DFT results

According to DFT-HSE06, a F substitutional on O complexed with a Zn substitutional on Al in α-Al2O3 (charge +1, spin 1/2, about C1 symmetry, nucleus: Al with 6 O at 1.85 to 1.95 Å, 1.95 Å from the atom with the most spin) (remark: the isotropic part lacks core polarization) has an a_iso(²⁷Al) of -14.6 MHz and an axial part b of the aluminum-27 hyperfine interaction (A∥ = A_iso + 2b) of 0.97 MHz.

At the DFT-HSE06 level, an added Al atom (bonded to 5 O at 1.81 to 1.87 Å; 1.9 Å into the orthorhombic Hf0.5Zr0.5O2 from the interface) at an O vacancy with 2 Al in place of Zr and Hf beside it (charge 0; 1.2 Å into the orthorhombic Hf0.5Zr0.5O2 from the interface) in a stack of orthorhombic-phase (100) Hf0.5Zr0.5O2 on top of a-SiO2 (remark: one small model of the interface; the alloy is an ordered stand-in) shows a ground-state IAO charge of Al of 1.23 e.

According to PBE0-D3(BJ) on r2SCAN+rVV10 geometries, one NO molecule in bond-switching model of amorphous SiO2 at normal density (at one cell's lowest site, centred 3 Å from the nearest atom of the undisturbed glass, closest contact N to O 2.77 Å) (remark: not checked against measurements; the glass is a bond-switching model; the search can miss sites where the gas takes an electron or reacts) has an E_sol (vs. free gas, < 0 if bound) of -0.27 eV.

At the optB88-vdW//rev-vdW-DF2 level, the reaction H2O* → OH* + H* on Mo(321) precovered with 9.0 CO per nm² (1.11 nm² cell) (remark: the same calculation in rev-vdW-DF2 missed its lab check on clean surfaces' barriers; the layer has a lower arrangement that the search missed; the layer rearranges into a higher form than its reference, and a lower one may exist; the search may have missed a lower arrangement of the layer; any barrier to entering the layer is left out) shows an E_TS relative to the gas-phase reactant of -0.11 eV.